r²SCAN predicts that ordered Nb<sub>0.5</sub>Ta<sub>0.5</sub>Mo<sub>2</sub> (Cmmm) (+3% shear strain between [100] and [001]) has an average nearest-neighbor distance of 2.746 Å, a minimum distance from Mo to its nearest neighbors of 2.723 Å and a d<sub>max</sub> from Mo to its first coordination shell of 2.793 Å.
r²SCAN predicts that RuPt3 (I4/mmm) (on the lattice of RuIr3) has an average nearest-neighbor distance of 2.706 Å and a mean bond length between the Pt site and its 12 nearest neighbours of 2.706 Å.
r2SCAN+D3(BJ) predicts that monoclinic gallium monotelluride (+4.5% uniaxial strain along [010], other dimensions held) has an average nearest-neighbor distance of 2.548 Å, a minimum distance from Te to its nearest neighbors of 2.645 Å and a d<sub>max</sub> from Te to its first coordination shell of 2.720 Å.
GGA-PBEsol predicts that Co1 Mn1 P2 Sr1 (I-4m2) (on the lattice of SrMnIrP2) has an average nearest-neighbor distance of 2.438 Å and a mean bond length between the Co site and its 4 nearest neighbours of 2.229 Å.
HSE06+D3 gives Al1 Cl6 Sc1 (C2) (on the lattice of YAlCl6) an average nearest-neighbor distance of 2.369 Å and a mean bond length between the Sc site and its 6 nearest neighbours of 2.522 Å.
r²SCAN predicts that BaCdBO3F (P-6) (on the lattice of BaZnBO3F) has an average nearest-neighbor distance of 1.779 Å and a mean bond length between the Cd site and its 5 nearest neighbours of 2.169 Å.
HSE predicts that As1 Cs1 K1 Na1 (P-3m1) (on the lattice of CsKNaP) has an average nearest-neighbor distance of 3.267 Å and a mean bond length between the As site and its 3 nearest neighbours of 2.995 Å.
r²SCAN predicts that B2 Hf2 In1 (Cmmm) (on the lattice of Ti2InB2) has an average nearest-neighbor distance of 2.179 Å and a mean bond length between the Hf site and its 6 nearest neighbours of 2.395 Å.
r²SCAN gives C1 Ge3 (P3m1) (-2.4% biaxial strain in the (10-10) plane, other dimensions held) an average nearest-neighbor distance of 2.091 Å, a minimum distance from Ge to its nearest neighbors of 1.975 Å and a d<sub>max</sub> from Ge to its first coordination shell of 2.382 Å.
HSE06+D3 gives α-O (C2/m) (at 4.5 GPa) (remark: doubtful: two programs disagree under rVV10) an average nearest-neighbor distance of 1.207 Å.
HSE predicts that Al3 Ga3 In1 P4 Sb3 (Cm) (+3% biaxial strain in the (001) plane, other dimensions held) has an average nearest-neighbor distance of 2.487 Å, a minimum distance from Ga to its nearest neighbors of 2.426 Å and a d<sub>max</sub> from Ga to its first coordination shell of 2.729 Å.
HSE predicts that Ga1 Ge1 P1 (P3m1) (+1.5% shear strain between [0001] and [11-20]) has an average nearest-neighbor distance of 2.369 Å, a minimum distance from Ge to its nearest neighbors of 2.351 Å and a d<sub>max</sub> from Ge to its first coordination shell of 2.473 Å.
HSE predicts that Al2 Ga1 N1 P2 (P3m1) (+1% biaxial strain in the (0001) plane, other dimensions held) has an average nearest-neighbor distance of 2.161 Å, a minimum distance from Ga to its nearest neighbors of 1.971 Å and a d<sub>max</sub> from Ga to its first coordination shell of 1.971 Å.
r²SCAN gives Ca2 Ge3 Ru4 Si1 Sr2 (I4mm) (+2.4% biaxial strain in the (001) plane, other dimensions held) an average nearest-neighbor distance of 2.662 Å, a minimum distance from Ca to its nearest neighbors of 2.997 Å and a d<sub>max</sub> from Ca to its first coordination shell of 3.738 Å.
r²SCAN gives Al2 C3 (C2/m) (on the lattice of Mg2C3) an average nearest-neighbor distance of 1.690 Å and a mean bond length between the Al site and its 6 nearest neighbours of 2.369 Å.
HSE predicts that Si3GeO8 (P1) (remark: doubtful: two programs disagree under PBEsol) has an average nearest-neighbor distance of 1.621 Å and an average distance between Ge and its 4 nearest neighbours of 1.729 Å.